Computed values

formula & space group & system & functional & remark & net magnetic moment of the simulation cell (spin only) [Bohr magnetons] & maximum spin magnetic moment on a single atom [Bohr magnetons] \\
\hline
Sc2AlInN4 & P2/m & Ti substituting for Al, 1 in 4 & GGA-PBEsol & doubtful & 0.096 & 0.050 \\
CsICl$_2$ & R$\bar{3}$m & point defect Te$_{\mathrm{I}}$, 1 out of 8 & PBE+D3(BJ) & - & 1 & 0.778 \\
TiSiO$_4$ & F$\bar{4}$3m & point defect F$_{\mathrm{O}}$, 25% F-doped & PBE+U & - & 1 & 0.903 \\
NaLiNb2O6 & R3 & N substituting for O (3-fold site), 8.33% N & GGA-PBE & - & 1 & 0.826 \\
BAs & - & point defect Va$_{\mathrm{B}}^{×}$ in a sheet, cell size N$_{atoms}$ = 32 & RPBE+D3 & doubtful: the moment doesn't fit the electron count, so bands are partly filled on this k-mesh & 1.958 & 0.386 \\
Al$_3$PAs$_2$ & I$\bar{4}$m2 & point defect Al$_{\mathrm{As}}^{×}$, cell size N$_{atoms}$ = 30 & GGA-PBEsol & - & 2 & 0.192 \\
Al$_3$SbP$_2$ & Cc & point defect Va$_{\mathrm{P}}^{×}$ (site 2 of 2), cell size N$_{atoms}$ = 36 & LDA & doubtful & 0.218 & 0.058 \\
Ge$_2$Si & Pm & point defect Va$_{\mathrm{Si}}^{×}$ (site 4 of 4), cell size N$_{atoms}$ = 24 & vdW-DF-cx & doubtful & 0.127 & 0.014 \\